First-principles data

ordered Cd0.5Zn0.5Se in #160
functional: GGA-PBEsol
a-axis lattice constant: 4.132 Å
cell parameter along the c axis: 20.45 Å
mass density: 5.533 g/cm^3
mean nearest-neighbour (NN) spacing: 2.490 Å
shortest nearest-neighbor distance: 2.433 Å

ordered Zn0.5Cd0.5Te in #115, bismuth-for-cadmium substitution, doped with 25% bismuth
functional: r²SCAN
a-axis lattice constant: 4.464 Å
cell parameter along the c axis: 6.656 Å
average bond length at the dopant site (4 nearest neighbors): 3.037 Å
ΔV_atom/V_atom: 4.315 %

ordered TiSi0.5Ge0.5 in #47, gallium-for-silicon substitution, doped with 12.5% gallium
functional: GGA-PBEsol
a-axis lattice constant: 3.647 Å
b-axis length: 3.779 Å
cell parameter along the c axis: 4.322 Å
average bond length at the dopant site (12 nearest neighbors): 2.784 Å
ΔV_atom/V_atom: 0.280 %

ZnSiO3 in Imm2, Cl substituting for O (site 4 of 4), 1 in 18
functional: GGA-PBEsol
a-axis lattice constant: 2.805 Å
b-axis length: 10.88 Å
cell parameter along the c axis: 6.159 Å
average bond length at the dopant site (3 nearest neighbors): 2.121 Å
ΔV_atom/V_atom: 7.237 %

InS in #194
functional: PBE+D3(BJ)
a-axis lattice constant: 3.884 Å
cell parameter along the c axis: 16.16 Å
mass density: 4.621 g/cm^3
mean nearest-neighbour (NN) spacing: 2.535 Å
avg. interlayer spacing: 8.080 Å
measured: InS (Pnnm): density 5.18 g/cm³

SiO2 in #1
functional: GGA-PBEsol
a-axis lattice constant: 4.932 Å
b-axis length: 7.104 Å
cell parameter along the c axis: 7.109 Å

MnFe2Pt in #25, lead-for-platinum substitution (8-fold site), doped with 25% lead
functional: GGA-PBE
a-axis lattice constant: 3.553 Å
b-axis length: 3.995 Å
cell parameter along the c axis: 7.836 Å
average bond length at the dopant site (8 nearest neighbors): 2.718 Å
ΔV_atom/V_atom: 3.557 %

LiSbTe2 in P-421m, Se substituting for Te, 1 in 16
functional: GGA-PBEsol
a-axis lattice constant: 7.281 Å
cell parameter along the c axis: 4.333 Å
average bond length at the dopant site (5 nearest neighbors): 2.782 Å
ΔV_atom/V_atom: -1.257 %

NbMoSe3Te in #156
functional: PBE+D3(BJ)
a-axis lattice constant: 3.389 Å
cell parameter along the c axis: 12.92 Å
mass density: 7.150 g/cm^3
mean nearest-neighbour (NN) spacing: 2.592 Å
avg. distance from Te to its 3 NNs: 2.772 Å

Au2InSb in #11
functional: GGA-PBE
a-axis lattice constant: 5.685 Å
b-axis length: 5.734 Å
cell parameter along the c axis: 5.756 Å
mass density: 11.34 g/cm^3
mean nearest-neighbour (NN) spacing: 2.851 Å
conventional unit cell angle β: 100.3 degrees

Hf3Ni2Si3 in #63, germanium-for-silicon substitution (next to 2 Ni), doped with 16.7% germanium
functional: GGA-PBEsol
a-axis lattice constant: 3.812 Å
b-axis length: 9.812 Å
cell parameter along the c axis: 12.81 Å
average bond length at the dopant site (2 nearest neighbors): 2.445 Å
ΔV_atom/V_atom: 0.735 %

GaP, lead-for-gallium substitution, 1/16 substitution
functional: GGA-PBE
a-axis lattice constant: 5.559 Å
average bond length at the dopant site (4 nearest neighbors): 2.683 Å
ΔV_atom/V_atom: 2.970 %